Computed values

At the LAK on r2SCAN geometries level, a Zn atom (bonded to 3 O and 1 H; to 3 O without the defect; 1.70 Å from the defect) at an O vacancy with one H 2.2 Å away (charge -1; as H on metal; the missing O was bonded to 4 Zn; the metals nearest to the vacant site are Zn at 1.6 Å, Zn at 1.6 Å, Zn at 1.9 Å, Zn at 2.3 Å and Zn at 3.4 Å) in a-InZnO (In:Zn = 1:5) (remark: such values missed their lab check; a learned potential made the glass; it may ionize in a larger cell; metals trap two of the electrons, and in HSE06 such forms are almost never as stable as charge +1) shows a ⁶⁷Zn NQCC (C_Q) of 34.2 MHz.
According to LAK on r2SCAN geometries, a Zn atom (neighbours O at 2.00, 2.08 and 2.19 Å; H at 1.69 Å; nearest metal Zn at 2.71 Å; 1.69 Å from the defect) at an O vacancy with one H 2.8 Å away (charge -1; as H on metal; the missing O was bonded to 1 Ga and 2 Zn; the metals nearest to the vacant site are Zn at 1.5 Å, Ga at 1.6 Å, Zn at 1.9 Å, Zn at 3.2 Å and Zn at 3.5 Å) in a-GaZnO (Ga:Zn = 1:5) (remark: such values missed their lab check; a learned potential made the glass; metals trap two of the electrons, and in HSE06 such forms are almost never as stable as charge +1) has a ⁶⁷Zn NQCC (C_Q) of -18.3 MHz and an asymmetry parameter of the nuclear quadrupole interaction of 0.77.
According to LAK on r2SCAN geometries, a Zn atom (bonded to 4 O at 1.89 to 2.05 Å) (the lower in coupling of 2 such) in a-GaZnO (Ga:Zn = 1:1) (sample 3, generated by quenching, no defect introduced) (remark: such values missed their lab check; a learned potential made the glass) has a ⁶⁷Zn NQCC (C_Q) of -23.3 MHz.